Computed values

When a surface Ru atom (bonded to 9 Ru, and to F of the adsorbate; level with the adsorbate-free surface's top heavy atom; one of 3 alike) beside intact adsorbed HfF4 on clean Ru(0001) surface (coverage 0.99 per nm²) is calculated with PBEsol ΔSCF on r²SCAN+rVV10 geometries (remark: its lab check passed, but had no case like this), the Ru 3d5/2 core-level binding energy (CLBE, Fermi-level reference, aligned to one measured peak) is 279.85 eV and the Ru 3d5/2 BE shift from the substrate signal is -0.15 eV.